## InRbCl2F2 [P4/mmm, tetragonal]
r²SCAN+rVV10 results
Cl 3p PDOS per atom integrated over occupied states: 5.6
mean energy of the filled chlorine 3p states measured from the valence band edge: -0.68 eV
F 2p PDOS per atom integrated over occupied states: 5.6
mean energy of the filled fluorine 2p states measured from the valence band edge: -2.50 eV

## Na3TlP2O8 [C2/m, monoclinic]
r2SCAN meta-GGA results
O 2p PDOS per atom integrated over occupied states: 5.1
mean energy of the filled oxygen 2p states measured from the valence band edge: -2.64 eV

## Ta-Fe-Ni compound Ta4FeNi [P4/mcc, tetragonal]
r2SCAN meta-GGA results
Ta 5d PDOS per atom integrated over occupied states: 4.0
DOS-weighted average of E − E_F over occupied Ta 5d states: -2.20 eV
Fe 3d PDOS per atom integrated over occupied states: 6.8
DOS-weighted average of E − E_F over occupied Fe 3d states: -2.42 eV
Ni 3d PDOS per atom integrated over occupied states: 8.7
DOS-weighted average of E − E_F over occupied Ni 3d states: -2.81 eV

## Ca10As6O24S [P-3, trigonal]
r2SCAN meta-GGA results
S 3p PDOS per atom integrated over occupied states: 5.4
mean energy of the filled sulfur 3p states measured from the valence band edge: -0.19 eV

## Mn-Pt-Cu-Ga compound MnPt4CuGa2 [P4/mmm, tetragonal]
r2SCAN meta-GGA results
Ga 4s PDOS per atom integrated over occupied states: 1.2
DOS-weighted average of E − E_F over occupied Ga 4s states: -7.79 eV
Ga 4p PDOS per atom integrated over occupied states: 2.4
DOS-weighted average of E − E_F over occupied Ga 4p states: -4.67 eV

## C9H13NO4 [Cc, monoclinic]
r²SCAN+rVV10 results
C 2p PDOS per atom integrated over occupied states: 2.7
mean energy of the filled carbon 2p states measured from the valence band edge: -5.02 eV
H 1s PDOS per atom integrated over occupied states: 0.6
mean energy of the filled hydrogen 1s states measured from the valence band edge: -6.30 eV
O 2p PDOS per atom integrated over occupied states: 4.7
mean energy of the filled oxygen 2p states measured from the valence band edge: -3.79 eV

## cesium silver nickel chloride (Cs2AgNiCl6) [I4/mmm, tetragonal]
r²SCAN+U+rVV10 results
Cl 3p PDOS per atom integrated over occupied states: 5.6
DOS-weighted average of E − E_F over occupied Cl 3p states: -2.15 eV

## La-Ni-Ru-Ga compound La2Ni3RuGa4 [P-4m2, tetragonal]
r2SCAN meta-GGA results
Ru 4d PDOS per atom integrated over occupied states: 7.5
DOS-weighted average of E − E_F over occupied Ru 4d states: -2.01 eV
Ga 4s PDOS per atom integrated over occupied states: 1.2
DOS-weighted average of E − E_F over occupied Ga 4s states: -6.59 eV
Ga 4p PDOS per atom integrated over occupied states: 2.2
DOS-weighted average of E − E_F over occupied Ga 4p states: -2.77 eV

## La4RhAu [P4/mcc]
r2SCAN meta-GGA results
La 5d PDOS per atom integrated over occupied states: 2.2
DOS-weighted average of E − E_F over occupied La 5d states: -1.38 eV
La 4f PDOS per atom integrated over occupied states: 0.1
DOS-weighted average of E − E_F over occupied La 4f states: -1.50 eV
Rh 4d PDOS per atom integrated over occupied states: 8.3
DOS-weighted average of E − E_F over occupied Rh 4d states: -2.52 eV

## bismuth copper selenide (BiCu3Se4) [Pmn2_1, orthorhombic]
r2SCAN meta-GGA results
Bi 6s PDOS per atom integrated over occupied states: 1.9
DOS-weighted average of E − E_F over occupied Bi 6s states: -11.07 eV
Bi 6p PDOS per atom integrated over occupied states: 2.4
Cu 3d PDOS per atom integrated over occupied states: 9.7
DOS-weighted average of E − E_F over occupied Cu 3d states: -2.37 eV
Se 4p PDOS per atom integrated over occupied states: 4.7

## ScPSe3S [P-1, triclinic]
r²SCAN+rVV10 results
Sc 3d PDOS per atom integrated over occupied states: 1.6
mean energy of the filled scandium 3d states measured from the valence band edge: -2.05 eV
P 3p PDOS per atom integrated over occupied states: 2.9
Se 4p PDOS per atom integrated over occupied states: 4.5
mean energy of the filled selenium 4p states measured from the valence band edge: -2.27 eV
S 3p PDOS per atom integrated over occupied states: 4.5

## potassium uranium sulfide (K3US4) [P2/c, monoclinic]
r²SCAN+rVV10 results
K 3p PDOS per atom integrated over occupied states: 6.0
mean energy of the filled potassium 3p states measured from the valence band edge: -12.99 eV
U 6d PDOS per atom integrated over occupied states: 2.6
U 5f PDOS per atom integrated over occupied states: 2.8
mean energy of the filled uranium 5f states measured from the valence band edge: -0.82 eV
S 3p PDOS per atom integrated over occupied states: 4.7

## ordered Mg1.5Zn0.5Pt [Cmmm, orthorhombic]
r2SCAN meta-GGA results
Pt 5d PDOS per atom integrated over occupied states: 9.5
DOS-weighted average of E − E_F over occupied Pt 5d states: -3.30 eV
Zn 3d PDOS per atom integrated over occupied states: 10
DOS-weighted average of E − E_F over occupied Zn 3d states: -7.67 eV

## CeNiB2O6 [R-3, rhombohedral]
r²SCAN+U results
Ce 5d PDOS per atom integrated over occupied states: 1.3
mean energy of the filled cerium 5d states measured from the valence band edge: -3.69 eV
Ce 4f PDOS per atom integrated over occupied states: 0.8
mean energy of the filled cerium 4f states measured from the valence band edge: -1.53 eV
Ni 3d PDOS per atom integrated over occupied states: 8.2
mean energy of the filled nickel 3d states measured from the valence band edge: -2.12 eV

## wadeite-type HfK2Si3O9
r2SCAN meta-GGA results
O 2p PDOS per atom integrated over occupied states: 5.1
mean energy of the filled oxygen 2p states measured from the valence band edge: -2.31 eV

## Hg2TeO3 (mercury(I) tellurite) [Pma2, orthorhombic]
r²SCAN+rVV10 results
O 2p PDOS per atom integrated over occupied states: 5.0
mean energy of the filled oxygen 2p states measured from the valence band edge: -2.86 eV